The Hf-Zr pair (Hf_Al–Zr_Al) in wurtzite aluminium nitride (P63mc, No. 186) (charge +1, spin 1/2, about C1 symmetry, nucleus: N with 3 Al at 1.87 to 1.89 Å and 1 Zr at 2.10 Å, 2.1 Å from the atom with the most spin) was studied in PBEsol on HSE06 geometries, where its a_iso(¹⁴N) equals 8.09 MHz, its ¹⁴N anisotropic hyperfine constant b (A∥ = a + 2b) equals 1.92 MHz, its ¹⁴N nuclear quadrupole coupling constant equals -0.91 MHz and its spin density integrated over the atom's Voronoi cell equals 0.041 electrons.
The In-vacancy pair (In_Ga–V_Ga) in wurtzite gallium(III) nitride (P63mc, No. 186) (charge -1, spin 1, about Cs symmetry, nucleus: N with 3 Ga at 1.92 to 1.93 Å, with the most spin, mean of 2 alike) was studied in r2SCAN on HSE06 geometries (remark: in a test radical the isotropic part was over 25% off the all-electron value), where its a_iso(¹⁴N) equals 30.1 MHz and its ¹⁴N anisotropic hyperfine constant b (A∥ = a + 2b) equals 18.0 MHz.
Within DD-PBE0 on HSE06 geometries, the Be-Si pair (Be_B–Si_B) in h-boron nitride (at the measured lattice, charge +1, spin 1/2, about C1 symmetry, nucleus: N with 2 B at 1.45 to 1.46 Å and 1 Be at 1.58 Å, with the most spin) is found to have an a_iso(¹⁴N) of 17.8 MHz, a ¹⁴N anisotropic hyperfine constant b (A∥ = a + 2b) of 28.4 MHz, a ¹⁴N nuclear quadrupole coupling constant of 5.25 MHz and a spin density integrated over the atom's Voronoi cell of 0.578 electrons.